Calculated properties

At the G0W0@ωB97X-D3(BJ)//ωB97X-D3(BJ) level, gaseous As(OH)(OiPr)2 (name: hydroxydiisopropoxyarsine) shows an electron binding energy of occupied level 7, numbered downward from the highest with degenerate levels taken together of 12.8 eV, an electron binding energy of occupied level 8, numbered downward from the highest with degenerate levels taken together of 13.0 eV, an electron binding energy of occupied level 9, numbered downward from the highest with degenerate levels taken together of 13.5 eV, an electron binding energy of occupied level 10, numbered downward from the highest with degenerate levels taken together of 13.9 eV, an electron binding energy of occupied level 11, numbered downward from the highest with degenerate levels taken together of 13.9 eV and an electron binding energy of occupied level 12, numbered downward from the highest with degenerate levels taken together of 14.6 eV.